Relaxed structures from a DFT study of these cases:
- an O vacancy with added 2 H near the interface of amorphous SiO2 on β-Ga2O3(-201)
- an O vacancy near the interface of amorphous SiO2 on β-Ga2O3(-201)

They can include metastable forms and reference structures, such as a clean host or a free molecule. Learned potentials proposed many of the starting structures, and made any amorphous part.

A periodic cell (Ga60H2O155Si33, charge +4), relaxed in r2SCAN:
250
Lattice="10.5862 0 0 0.3246 10.5813 0 0 0 27.0751" pbc="T T T"
Ga 4.126 6.833 0.285
Ga 8.016 0.61 0.352
Ga 10.288 2.912 0.611
Ga 1.781 4.784 0.676
O 9.796 1.135 0.848
O 3.529 5.189 0.892
O 5.84 7.185 0.911
O 8.079 9.416 0.908
O 8.996 6.548 1.057
O 2.082 0.357 1.223
O 1.435 3.064 1.155
Ga 6.402 8.854 1.267
O 10.79 8.895 1.276
O 6.985 1.643 1.44
O 3.072 8.01 1.388
O 4.138 2.407 1.486
O 6.321 4.505 1.484
O 5.168 10.127 1.521
O 9.121 3.856 1.624
O 0.882 5.968 1.747
Ga 4.578 4.115 2.216
Ga 0.175 0.108 2.256
Ga 5.341 1.232 2.313
Ga 7.467 3.256 2.29
Ga 6.606 6.138 2.341
Ga 9.058 8.481 2.269
Ga 2.495 2.119 2.399
Ga 1.507 7.575 2.402
Ga 3.546 9.629 2.376
Ga 9.722 5.481 2.523
O 7.216 8.027 2.988
O 0.811 1.538 3.339
O 1.736 9.338 3.327
O 9.552 10.078 3.277
O 3.009 3.692 3.442
O 5.118 5.704 3.436
O 10.063 7.314 3.432
O 3.508 0.761 3.452
O 5.803 2.894 3.462
O 7.988 5.359 3.471
O 6.349 0.154 3.69
O 8.514 2.334 3.72
O 4.523 8.6 3.725
O 10.705 4.448 3.814
O 2.317 6.61 3.849
Ga 8.044 0.631 4.128
Ga 10.24 2.721 4.144
Ga 1.861 4.868 4.186
Ga 4.062 6.912 4.248
Ga 6.207 9.071 4.232
Ga 5.626 3.099 5.245
Ga 1.592 9.432 5.186
Ga 3.459 0.95 5.265
Ga 7.813 5.242 5.283
Ga 9.987 7.329 5.271
O 5.1 1.456 5.949
O 7.282 3.604 5.942
O 1.044 7.828 5.942
O 3.224 9.892 5.921
O 0.094 0.034 6.014
O 9.465 5.704 5.99
O 7.904 0.723 6.054
O 2.316 2.147 6.104
O 10.116 2.841 6.066
O 4.495 4.28 6.103
O 1.72 4.961 6.1
O 6.644 6.42 6.103
O 3.903 7.071 6.135
O 8.787 8.502 6.058
O 6.056 9.181 6.1
Ga 0.718 1.582 6.991
Ga 8.34 2.469 7.023
Ga 2.931 3.711 7.048
Ga 9.439 10.053 6.991
Ga 6.149 0.366 7.09
Ga 10.559 4.566 7.071
Ga 5.102 5.806 7.086
Ga 2.134 6.698 7.069
Ga 7.251 7.942 7.101
Ga 4.287 8.817 7.097
O 9.522 1.223 8.043
O 1.149 3.35 8.125
O 3.337 5.454 8.119
O 7.652 9.69 8.108
O 6.844 1.869 8.235
O 9.007 3.927 8.238
O 0.605 6.087 8.191
O 5.505 7.598 8.155
O 2.757 8.219 8.191
O 4.901 10.365 8.181
O 1.652 0.562 8.344
O 3.928 2.702 8.406
O 6.096 4.778 8.427
O 8.249 6.88 8.434
O 10.409 9.019 8.354
Ga 3.362 1.017 8.78
Ga 9.988 7.296 8.792
Ga 1.549 9.431 8.788
Ga 5.64 3.069 8.93
Ga 7.821 5.155 8.873
Ga 9.303 1.432 9.823
Ga 0.972 3.514 9.942
Ga 3.215 5.543 9.929
Ga 7.5 9.868 9.925
Ga 5.371 7.715 9.972
O 9.173 10.36 10.508
O 0.337 1.904 10.577
O 2.638 3.939 10.635
O 4.833 6.078 10.605
O 7.03 8.211 10.613
O 3.095 1.142 10.686
O 9.902 7.398 10.722
O 1.444 9.53 10.721
O 6.051 0.41 10.84
O 5.559 3.242 10.847
O 7.675 5.245 10.826
O 2.137 6.791 10.799
O 10.4 4.659 10.893
O 4.309 8.915 10.92
O 8.29 2.347 11.241
Ga 4.355 0.064 11.583
Ga 8.125 7.097 11.608
Ga 10.299 9.239 11.56
Ga 1.437 0.838 11.735
Ga 0.582 6.202 11.663
Ga 2.681 8.362 11.689
Ga 5.82 4.932 11.751
Ga 8.852 4.167 11.91
Ga 6.443 1.906 12.023
Ga 3.586 2.884 11.967
O 10.46 0.223 12.661
O 4.737 1.533 12.745
O 6.465 6.475 12.693
O 8.889 8.662 12.663
Ga 9.153 1.463 12.774
O 0.887 7.879 12.835
O 3.003 10.086 12.751
O 1.975 2.325 12.888
O 4.278 4.464 12.856
O 1.463 5.173 13.011
O 9.049 5.957 12.954
O 6.941 3.624 13.188
O 3.689 7.369 13.218
O 9.708 3.139 13.294
O 7.563 0.693 13.361
Ga 0.866 3.541 13.723
Ga 3.118 5.593 13.662
H 2.931 10.255 13.701
H 3.445 7.817 14.048
Ga 5.806 7.29 14.094
Ga 8.317 9.627 14.067
Si 8.538 6.5 14.438
Si 0.646 7.865 14.458
O 7.517 7.896 14.621
Si 6.958 3.8 14.842
O 0.87 9.392 14.921
O 7.741 5.255 15.124
O 1.752 6.874 15.093
O 9.86 7.214 15.053
O 0.727 4.235 15.411
O 7.646 2.479 15.501
O 5.479 3.926 15.527
O 4.727 7.353 15.452
O 9.021 0.077 15.595
O 3.16 5.114 15.641
Si 1.519 5.491 15.998
Si 0.399 10.364 16.14
O 0.953 1.142 16.255
O 3.132 2.715 16.334
Si 7.978 1.191 16.419
Si 4.131 3.982 16.429
O 6.703 0.338 16.909
Si 4.762 8.033 16.92
O 3.774 9.327 16.912
O 6.293 8.48 17.206
Si 1.986 1.997 17.259
O 0.945 5.954 17.389
O 0.466 9.457 17.434
O 8.917 1.598 17.639
O 4.369 4.452 17.948
O 4.16 7.019 18.006
O 8.135 4.029 18.132
Si 6.642 9.8 18.092
O 2.858 1.026 18.171
O 1.219 3 18.254
Si 3.674 10.107 18.367
O 6.416 5.967 18.647
O 9.067 6.369 18.592
Si 8.47 2.617 18.843
Si 4.821 5.783 18.83
Si 10.679 6.239 18.768
O 5.233 10.126 18.864
Si 7.859 5.366 19.032
Si 0.892 9.167 19
O 7.901 9.529 19.052
O 2.477 9.416 19.207
O 0.642 7.624 19.333
O 7.092 2.076 19.494
Si 0.596 3.412 19.729
O 0.427 5.016 19.736
O 9.728 2.702 19.834
O 10.44 10.106 19.801
O 4.309 5.835 20.34
Si 8.922 9.768 20.323
O 7.834 4.936 20.576
Si 6.897 1.54 21.042
O 1.461 3.034 21.001
O 8.02 0.404 21.173
O 5.416 0.934 21.206
O 9.083 8.511 21.313
O 3.283 10.31 21.713
O 7.318 2.735 22.023
Si 7.278 4.35 22.004
Si 4.373 5.572 21.976
Si 4.119 0.819 22.176
O 5.717 4.704 22.182
O 3.523 2.297 22.281
O 2.994 4.801 22.343
Si 2.312 3.336 22.357
O 0.881 8.797 22.505
Si 9.829 8.635 22.772
Si 2.154 9.784 22.826
O 4.508 6.876 22.924
O 8.274 4.93 23.117
O 1.174 0.58 23.329
O 9.272 9.982 23.494
O 9.346 7.324 23.583
O 4.633 0.434 23.651
O 1.38 3.113 23.684
O 3.071 9.189 24.012
Si 8.271 6.211 24.112
O 6.737 6.641 24.225
Si 0.872 1.737 24.389
Si 5.219 7.155 24.396
O 9.879 1.607 24.729
Si 4.41 9.884 24.651
O 5.5 8.724 24.758
Si 8.972 0.235 24.877
O 8.711 5.78 25.594
O 4.285 6.589 25.576
O 7.647 0.703 25.651
O 1.61 1.473 25.831
O 9.92 9.713 25.92
O 4.064 10.54 26.096
O 0.243 7.235 26.315
O 1.808 9.397 26.334
Si 2.243 0.21 26.648
O 10.722 4.648 26.72
Si 9.783 6.05 26.741
Si 0.377 8.792 26.683

A periodic cell (Ga60H2O155Si33, charge +4), relaxed in r2SCAN:
250
Lattice="10.5862 0 0 0.3246 10.5813 0 0 0 27.0751" pbc="T T T"
Ga 4.125 6.831 0.29
Ga 8.016 0.614 0.35
Ga 10.291 2.915 0.607
Ga 1.779 4.791 0.678
O 9.794 1.139 0.851
O 3.525 5.194 0.914
O 5.84 7.188 0.916
O 8.08 9.422 0.915
O 8.994 6.55 1.064
O 2.082 0.363 1.223
O 1.434 3.072 1.162
Ga 6.402 8.858 1.256
O 10.787 8.898 1.28
O 6.989 1.648 1.445
O 3.075 8.013 1.395
O 4.142 2.416 1.489
O 6.322 4.51 1.491
O 5.171 10.132 1.52
O 9.129 3.855 1.633
O 0.883 5.973 1.754
Ga 4.579 4.121 2.224
Ga 0.174 0.115 2.256
Ga 5.344 1.239 2.312
Ga 7.471 3.261 2.294
Ga 6.609 6.144 2.344
Ga 9.057 8.488 2.277
Ga 2.497 2.125 2.398
Ga 1.504 7.584 2.402
Ga 3.545 9.637 2.37
Ga 9.725 5.486 2.526
O 7.216 8.033 2.992
O 0.813 1.542 3.344
O 1.734 9.347 3.327
O 9.551 10.086 3.284
O 3.511 0.77 3.449
O 5.119 5.713 3.441
O 10.065 7.323 3.442
O 5.804 2.9 3.471
O 3.011 3.694 3.453
O 7.992 5.361 3.471
O 6.347 0.166 3.698
O 8.513 2.342 3.732
O 4.519 8.613 3.732
O 10.706 4.458 3.824
O 2.313 6.621 3.855
Ga 8.043 0.638 4.135
Ga 10.241 2.729 4.142
Ga 1.864 4.876 4.189
Ga 4.059 6.923 4.243
Ga 6.206 9.08 4.228
Ga 1.587 9.45 5.183
Ga 3.46 0.972 5.258
Ga 5.63 3.106 5.253
Ga 7.823 5.247 5.283
Ga 9.998 7.342 5.281
O 3.22 9.915 5.912
O 0.085 0.049 6.008
O 5.098 1.466 5.966
O 7.285 3.614 5.95
O 9.469 5.719 5.999
O 1.053 7.848 5.958
O 7.895 0.733 6.066
O 2.327 2.16 6.12
O 10.121 2.856 6.068
O 4.497 4.297 6.099
O 1.728 4.981 6.106
O 6.652 6.435 6.081
O 3.902 7.09 6.138
O 8.794 8.52 6.065
O 6.054 9.197 6.103
Ga 0.712 1.597 6.982
Ga 8.339 2.481 7.033
Ga 9.438 10.072 7
Ga 6.149 0.381 7.109
Ga 2.936 3.737 7.054
Ga 10.569 4.581 7.075
Ga 5.117 5.813 7.072
Ga 2.143 6.717 7.087
Ga 7.263 7.949 7.088
Ga 4.29 8.835 7.058
O 9.515 1.234 8.047
O 1.168 3.375 8.131
O 3.349 5.485 8.134
O 5.525 7.591 8.127
O 7.631 9.7 8.13
O 9.025 3.932 8.239
O 0.61 6.111 8.19
O 2.781 8.278 8.214
O 4.87 10.368 8.199
O 1.633 0.579 8.33
O 6.837 1.882 8.261
O 3.945 2.737 8.409
O 6.12 4.795 8.417
O 8.246 6.893 8.444
O 10.399 9.03 8.361
Ga 3.34 1.067 8.739
Ga 9.988 7.304 8.814
Ga 1.523 9.456 8.807
Ga 7.846 5.155 8.891
Ga 5.652 3.102 8.972
Ga 9.296 1.456 9.83
H 3.923 9.175 9.782
Ga 5.525 7.548 9.929
Ga 0.997 3.527 9.951
Ga 3.229 5.546 9.953
Ga 7.503 9.884 9.953
O 9.184 10.373 10.505
O 3.073 1.086 10.637
O 0.347 1.916 10.553
O 2.673 3.93 10.647
O 4.876 6.019 10.611
O 9.926 7.405 10.73
O 7.044 8.223 10.654
O 4.28 8.898 10.65
O 1.488 9.521 10.748
O 7.72 5.258 10.82
O 2.147 6.805 10.783
O 6.047 0.391 10.92
O 5.604 3.27 10.875
O 10.434 4.669 10.902
O 8.306 2.36 11.255
Ga 4.348 0.188 11.621
Ga 8.162 7.101 11.64
Ga 10.325 9.252 11.567
Ga 1.446 0.863 11.703
Ga 0.613 6.202 11.685
Ga 5.844 4.928 11.85
Ga 2.701 8.298 11.814
Ga 8.881 4.19 11.921
Ga 6.468 1.951 12.071
Ga 3.57 3.02 12.104
O 10.498 0.243 12.647
O 6.532 6.47 12.71
O 8.91 8.694 12.651
O 3.166 10.058 12.703
Ga 9.178 1.472 12.797
O 4.727 1.638 12.766
O 0.911 7.885 12.842
O 1.973 2.333 12.883
O 4.27 4.562 12.941
O 1.535 5.194 13.016
O 9.063 5.97 12.973
O 3.827 7.425 13.101
O 6.934 3.644 13.213
O 9.735 3.153 13.285
O 7.572 0.713 13.354
Ga 0.888 3.583 13.729
H 3.17 10.133 13.669
Ga 3.14 5.808 13.758
Ga 5.582 7.397 13.916
Ga 8.277 9.622 14.067
Si 8.438 6.56 14.419
Si 0.616 7.875 14.469
O 7.401 7.962 14.535
Si 6.946 3.832 14.881
O 0.872 9.399 14.911
O 9.772 7.305 15.021
O 7.733 5.28 15.138
O 1.694 6.84 15.086
O 0.695 4.215 15.423
O 7.64 2.494 15.507
O 4.843 7.099 15.486
O 9.017 0.091 15.571
O 5.466 3.919 15.556
O 3.12 5.12 15.697
Si 1.485 5.468 16.017
Si 0.387 10.366 16.125
O 0.932 1.147 16.239
O 3.123 2.716 16.321
Si 7.969 1.19 16.409
Si 4.113 3.99 16.448
O 3.821 9.233 16.83
O 6.705 0.304 16.874
Si 4.806 7.922 16.867
Si 1.993 1.969 17.238
O 6.325 8.42 17.177
O 0.884 5.948 17.388
O 0.443 9.452 17.417
O 8.901 1.584 17.638
O 4.356 4.427 17.978
O 4.174 7.003 18.029
Si 6.651 9.749 18.05
O 2.881 0.95 18.074
O 8.143 4.023 18.145
O 1.25 2.954 18.271
Si 3.693 10.029 18.275
O 9.048 6.363 18.65
O 6.406 5.935 18.697
Si 8.469 2.603 18.845
Si 10.661 6.225 18.789
O 5.239 10.075 18.812
Si 4.808 5.761 18.854
Si 0.895 9.149 18.974
O 7.912 9.512 19.021
Si 7.851 5.342 19.065
O 2.488 9.375 19.139
O 0.638 7.612 19.334
O 7.087 2.074 19.497
Si 0.604 3.385 19.728
O 0.435 4.99 19.734
O 9.734 2.677 19.828
O 10.45 10.086 19.795
Si 8.924 9.749 20.299
O 4.284 5.814 20.362
O 7.837 4.889 20.605
Si 6.881 1.513 21.031
O 1.46 3.012 21.009
O 8.009 0.379 21.152
O 5.395 0.909 21.18
O 9.076 8.496 21.3
O 3.255 10.287 21.709
O 7.289 2.693 22.04
Si 7.263 4.309 22.024
Si 4.361 5.55 21.992
Si 4.106 0.786 22.16
O 5.707 4.684 22.199
O 3.511 2.263 22.302
Si 2.307 3.311 22.366
O 2.989 4.773 22.37
O 0.861 8.777 22.515
Si 9.808 8.614 22.763
Si 2.137 9.761 22.829
O 4.495 6.856 22.941
O 8.252 4.889 23.147
O 1.162 0.554 23.348
O 9.244 9.956 23.495
O 4.643 0.381 23.624
O 9.325 7.299 23.57
O 1.363 3.094 23.688
O 3.059 9.166 24.013
Si 8.255 6.189 24.115
O 6.725 6.629 24.238
Si 0.848 1.723 24.389
Si 5.205 7.132 24.41
Si 4.397 9.865 24.647
O 9.852 1.595 24.716
O 5.473 8.697 24.802
Si 8.951 0.221 24.869
O 8.702 5.777 25.603
O 4.273 6.552 25.589
O 7.631 0.687 25.654
O 1.571 1.474 25.845
O 9.916 9.715 25.922
O 4.047 10.559 26.077
O 0.237 7.236 26.319
O 1.807 9.393 26.343
Si 2.231 0.215 26.644
O 10.72 4.652 26.726
Si 9.776 6.052 26.744
Si 0.372 8.793 26.684

A periodic cell (Ga60H2O155Si33, charge +3, net moment 1 μB), relaxed in r2SCAN:
250
Lattice="10.5862 0 0 0.3246 10.5813 0 0 0 27.0751" pbc="T T T"
Ga 4.139 6.78 0.313
Ga 8.028 0.563 0.358
Ga 10.304 2.871 0.611
Ga 1.798 4.74 0.682
O 9.803 1.096 0.852
O 3.542 5.138 0.92
O 5.856 7.137 0.92
O 8.093 9.367 0.9
O 9.028 6.54 1.084
O 2.088 0.335 1.23
O 1.44 3.032 1.183
Ga 6.415 8.809 1.259
O 10.812 8.869 1.266
O 6.991 1.606 1.424
O 3.075 7.969 1.379
O 4.148 2.362 1.483
O 6.339 4.462 1.481
O 5.175 10.082 1.488
O 9.128 3.83 1.597
O 0.885 5.936 1.722
Ga 4.601 4.062 2.224
Ga 0.185 0.064 2.262
Ga 5.353 1.183 2.303
Ga 7.488 3.21 2.284
Ga 6.626 6.091 2.347
Ga 9.077 8.417 2.25
Ga 2.509 2.072 2.412
Ga 1.512 7.532 2.407
Ga 3.559 9.587 2.368
Ga 9.742 5.432 2.534
O 7.239 7.973 2.979
O 0.827 1.485 3.348
O 1.752 9.29 3.32
O 9.565 10.02 3.265
O 3.529 0.708 3.444
O 5.826 2.845 3.449
O 5.137 5.651 3.435
O 10.094 7.266 3.425
O 3.036 3.633 3.457
O 8.012 5.305 3.469
O 6.373 0.097 3.658
O 8.545 2.276 3.696
O 4.549 8.545 3.689
O 0.146 4.383 3.797
O 2.336 6.542 3.822
Ga 8.065 0.576 4.123
Ga 10.261 2.662 4.17
Ga 1.882 4.806 4.196
Ga 4.074 6.867 4.229
Ga 6.228 9.018 4.218
Ga 5.645 3.04 5.233
Ga 1.593 9.392 5.182
Ga 3.464 0.894 5.264
Ga 7.841 5.179 5.285
Ga 9.997 7.279 5.263
O 5.117 1.393 5.91
O 7.303 3.54 5.922
O 1.062 7.771 5.904
O 3.239 9.825 5.887
O 7.93 0.661 6.036
O 9.496 5.647 5.975
O 8.793 8.453 6.023
O 0.426 10.579 5.997
O 2.306 2.092 6.075
O 10.128 2.792 6.077
O 4.509 4.217 6.092
O 1.735 4.904 6.1
O 6.663 6.366 6.067
O 3.908 7.016 6.105
O 6.066 9.12 6.075
Ga 0.734 1.519 7.022
Ga 8.36 2.412 7.034
Ga 2.936 3.635 7.031
Ga 5.119 5.76 7.045
Ga 2.138 6.654 7.044
Ga 9.452 10 6.984
Ga 6.157 0.297 7.067
Ga 10.565 4.514 7.098
Ga 7.263 7.889 7.076
Ga 4.282 8.766 7.09
O 9.55 1.181 8.06
O 1.162 3.293 8.133
O 3.361 5.409 8.091
O 5.502 7.514 8.111
O 7.662 9.613 8.084
O 4.908 10.312 8.126
O 6.848 1.799 8.157
O 8.989 3.907 8.218
O 0.63 6.048 8.182
O 2.753 8.145 8.171
O 1.698 0.477 8.333
O 10.436 8.954 8.286
O 3.928 2.631 8.367
O 6.094 4.732 8.407
O 8.26 6.825 8.401
Ga 3.397 0.941 8.842
Ga 5.654 2.995 8.831
Ga 9.996 7.254 8.767
Ga 1.558 9.362 8.825
Ga 7.807 5.122 8.887
Ga 9.411 1.336 9.873
Ga 3.261 5.475 9.874
Ga 5.327 7.642 9.923
Ga 7.509 9.762 9.914
Ga 1.008 3.43 9.972
O 9.189 10.268 10.455
O 0.452 1.798 10.6
O 2.675 3.907 10.638
O 6.983 8.09 10.567
O 3.178 1.143 10.702
O 5.671 3.084 10.721
O 4.888 5.987 10.67
O 9.89 7.343 10.674
O 4.255 8.86 10.739
O 1.379 9.358 10.698
O 6.011 0.266 10.78
O 10.39 4.612 10.799
O 7.606 5.256 10.875
O 2.249 6.607 11.044
O 8.376 2.329 11.195
Ga 8.167 7.121 11.575
Ga 10.271 9.209 11.643
Ga 5.884 4.673 11.676
Ga 0.443 6.171 11.719
Ga 4.662 10.499 11.696
Ga 2.719 8.441 11.779
Ga 1.528 0.741 11.895
Ga 6.5 1.734 11.874
Ga 8.901 4.088 11.87
Ga 3.612 2.73 11.954
O 8.674 8.693 12.555
O 10.462 0.186 12.656
O 4.826 1.504 12.723
O 4.304 4.375 12.727
Ga 3.065 5.683 12.674
O 3.042 10.057 12.681
O 9.134 5.834 12.828
O 0.692 7.864 12.848
Ga 9.22 1.457 12.887
O 2.016 2.312 12.914
O 1.376 5.147 13.013
O 3.743 7.314 13.088
O 7.551 0.845 13.21
O 6.924 3.787 13.152
O 9.777 3.134 13.31
O 6.957 6.893 13.505
O 5.736 9.462 13.562
Ga 0.946 3.515 13.798
Ga 5.318 7.67 13.887
Ga 7.781 9.682 13.862
H 5.255 10.11 14.11
Si 8.374 6.318 14.228
Si 0.393 7.896 14.482
Si 6.905 3.848 14.833
O 9.444 7.36 14.87
O 0.729 9.388 14.961
O 1.423 6.862 15.131
O 7.908 5.113 15.178
O 7.499 2.492 15.472
O 0.904 4.146 15.487
O 5.448 4.134 15.516
O 9.252 0.495 15.617
O 4.765 7.22 15.606
H 3.994 6.497 15.678
O 3.18 5.403 16.031
Si 1.495 5.527 16.042
Si 0.465 10.493 16.122
O 1.182 1.166 16.272
Si 8.084 1.323 16.429
O 3.224 2.899 16.409
Si 4.186 4.174 16.549
O 3.869 9.371 16.916
O 6.867 0.383 16.954
Si 4.846 8.086 17.023
O 6.397 8.52 17.107
Si 2.123 2.071 17.287
O 0.775 5.9 17.408
O 0.491 9.626 17.465
O 8.917 1.862 17.678
O 4.615 4.55 18.065
Si 6.779 9.816 18.05
O 3.114 1.148 18.151
O 4.258 7.132 18.163
O 1.303 2.98 18.339
O 8.096 4.228 18.275
Si 3.794 10.198 18.354
O 5.361 10.096 18.843
Si 8.471 2.793 18.915
O 6.5 6.222 18.929
Si 10.764 6.297 18.862
O 9.151 6.487 18.909
Si 4.922 5.885 18.981
Si 0.969 9.268 18.981
O 8.003 9.485 19.034
O 2.548 9.586 19.184
Si 7.908 5.513 19.252
O 0.824 7.698 19.284
O 7.121 2.187 19.572
Si 0.671 3.467 19.778
O 0.613 5.085 19.822
O 9.753 2.866 19.89
O 10.505 10.126 19.872
Si 8.974 9.765 20.326
O 4.322 5.849 20.459
O 7.844 4.959 20.758
Si 6.904 1.554 21.065
O 1.512 3.02 21.057
O 7.992 0.379 21.157
O 5.394 0.993 21.194
O 9.124 8.5 21.317
O 3.283 10.328 21.747
O 7.318 2.691 22.124
Si 7.272 4.307 22.139
Si 4.383 5.56 22.08
Si 4.141 0.812 22.209
O 5.709 4.669 22.316
Si 2.32 3.324 22.433
O 3.006 4.787 22.447
O 3.521 2.267 22.453
O 0.904 8.781 22.548
Si 9.85 8.605 22.779
Si 2.168 9.781 22.858
O 4.526 6.88 23.004
O 8.26 4.856 23.276
O 1.178 0.561 23.392
O 9.262 9.943 23.495
O 4.742 0.325 23.624
O 9.378 7.28 23.579
O 1.337 3.113 23.729
O 3.102 9.18 24.028
Si 8.292 6.206 24.166
O 6.776 6.702 24.252
Si 0.831 1.734 24.419
Si 5.239 7.136 24.473
O 9.834 1.586 24.724
Si 4.429 9.878 24.681
Si 8.96 0.195 24.877
O 5.46 8.689 24.941
O 4.32 6.48 25.616
O 7.634 0.634 25.661
O 8.719 5.816 25.659
O 1.532 1.491 25.886
O 9.948 9.684 25.91
O 3.72 0.063 26.06
O 0.292 7.213 26.322
O 1.838 9.396 26.331
Si 2.231 0.231 26.653
O 0.159 4.619 26.715
Si 0.412 8.774 26.68
Si 9.83 6.037 26.775
